DFT results

| Formula | System | Method | Δz(GeH₂, t = 13.99 fs) [Å] | Δz(GeH₂, t = 27.19 fs) [Å] | Δz(GeH₂, t = 44.79 fs) [Å] | Δz(GeH₂, t = 71.19 fs) [Å] | Δz(GeH₂, t = 118.8 fs) [Å] | Δz(GeH₂, t = 176.91 fs) [Å] |
|---|---|---|---|---|---|---|---|---|
| Si0.5Ge0.5(100)-(2×1), with one H on each dimer atom, then modified (added HCl: 2.4 per nm²) | recoil ejection of GeH2 from the surface, kick along the outward normal to the group GeH2 as a whole, which has 2 Ge-Si bonds to the surface and whose Ge lies 3.18 Å below the highest atom, 1.22 nm² cell at 0 K, one trajectory after a recoil of 6.415 eV | r2SCAN molecular dynamics | 0.55 | 1.02 | 1.52 | 2.02 | 2.51 | 3 |